First-principles data

Within r²SCAN ΔSCF, Ge on N's site in wurtzite AlN (P63mc) (charge -1, atom: Ge with 4 Al at 2.20 to 2.23 Å, part of the defect) (remark: such values missed their lab check) is found to have a Ge 2p binding energy minus that of germanium substituting for aluminum in charge state +1 of -5.83 eV, a Ge 2p BE shift due to initial-state effects, relative to the Ge-on-Al defect at q = +1 of -4.74 eV and a final-state contribution to the Ge 2p core-level shift relative to Ge on the Al site in charge state +1 of -1.09 eV.
Within r²SCAN+rVV10//rev-vdW-DF2, Ni(PF3)4 adsorbed on Si-terminated NiSi2(111) (remark: the same calculation in rev-vdW-DF2 missed its lab check) is found to have a ΔE$_{ads}$ (negative for stable adsorption) of -0.58 eV and a formation energy (reference phases: Ni(s), HF(g), PH$_{3}$(g), H$_{2}$(g)) of -8.80 eV.
SiCl$_{3}$CH$_{3}$(ads) → SiCl$_{2}$CH$_{3}$(ads) + Cl(ads) on Si-terminated RhSi(011) (MnP type, axes b < a < c) was studied in RPBE//rev-vdW-DF2 (remark: not checked against measurements), where its ΔE$_{rxn}$ (species adsorbed separately) equals -0.76 eV.
the substitution of H$_{2}$PO$_{4}$⁻ for H$_{2}$O in aqueous [La(H$_{2}$O)$_{9}$]³⁺ to form [La(H$_{2}$PO$_{4}$)(H$_{2}$O)$_{8}$]²⁺ (ligand, in any protonation state: phosphate) was studied in PBE0-D3(BJ)/SMD//B3LYP-D4 with 12 explicit outer waters (remark: the same calculation in ωB97M-V/SMD missed its lab check; the method's mean absolute error on like measurements is 2.2 log units), where its log10 of the association constant at 25 °C equals 2.4.
Within ωB97X-D3(BJ), gaseous TaCl4(OMe)⁻ (doublet, anion of: tetrachloro(methoxo)tantalum) is found to have a largest Cl–Ta–O bond angle of 121 °.
Within RPBE//rev-vdW-DF2, the dissociation of adsorbed CH$_{2}$NH into adsorbed CH$_{2}$ and NH on the Si-terminated Mo$_{3}$Si(110) surface is found to have a forward barrier E$_{a}$,fwd, referenced to the adsorbed reactant of 1.46 eV and a transition-state energy relative to the gas-phase reactant of 0.53 eV.
Within r²SCAN, an O atom (bonded to 3 In; 1.82 Å from the defect) at an O vacancy holding two H (charge +2; as one H on metal and a hydroxyl; the missing O was bonded to 3 In and 1 Ga; nearest metals Ga at 1.9 Å, In at 2.3 Å, In at 2.4 Å, In at 2.6 Å and In at 3.5 Å) in amorphous InGaZnO4 of low density (5.53 g/cm³) (remark: such values missed their lab check; a learned potential made the glass; includes a lasting rearrangement of the glass; the sign means little, as η is near 1) is found to have a ¹⁷O quadrupolar coupling constant C_Q of 3.74 MHz and a quadrupole asymmetry parameter η of 0.94.
the gas-phase dissociative ionization e⁻ + SH(OMe) → SH⁺ + OCH3 + 2 e⁻ was studied in ωB97M-V//ωB97X-D3(BJ) (remark: not checked against measurements), where its thermodynamic threshold (T = 0 K) equals 12.92 eV.
the gas-phase dissociation HfCl2(NEt2)⁻ → HfCl2 + NEt2⁻ was studied in ωB97M-V//ωB97X-D3(BJ) (remark: not checked against measurements), where its D(0 K) equals 4.10 eV.
Within harmonic transition-state theory on RPBE//rev-vdW-DF2, the reaction of Mo(acac)2* with O* to form Mo(CH$_{3}$C(O)CHC(CH$_{2}$)O)(acac)* and OH* on the Mo(321) surface (acac: acetylacetonate) is found to have a common logarithm of the rate constant of the forward reaction in s⁻¹ per site, at 200 °C and unit coverages of 3.5, a common logarithm of the rate constant of the forward reaction in s⁻¹ per site, at 300 °C and unit coverages of 5.1, a common logarithm of the rate constant of the forward reaction in s⁻¹ per site, at 400 °C and unit coverages of 6.2 and a log10(k$_{rev}$/s⁻¹) at 300 °C, per site at unit coverages of 3.7.
Within PBE0-D3(BJ) on r²SCAN+rVV10 geometries, one H2 molecule in Si$_{27}$C$_{18}$O$_{45}$H$_{54}$ model of porous organosilicate glass (SiCOH) with two methyls for every three silicon atoms (lowest-energy site in one cell, centered 2.7 Å from the nearest atom of the pristine glass, shortest H–H contact 2.56 Å) (remark: not checked against measurements; the glass is a bond-switching model) is found to have an insertion energy (from the gas phase, negative when bound) of -0.11 eV.
Within r²SCAN+rVV10, a free-standing (-111) film of 5 cation layers cut from monoclinic (P21/c) ZrO2 (bare) (remark: not checked against measurements) is found to have a mean QTAIM charge of the cations in cation plane 1 from the surface (top and bottom averaged) of 2.64 e, a mean QTAIM charge of the cations in cation plane 2 from the surface (top and bottom averaged) of 2.68 e and a mean QTAIM charge of the cations in cation plane 3 from the surface (top and bottom averaged) of 2.67 e.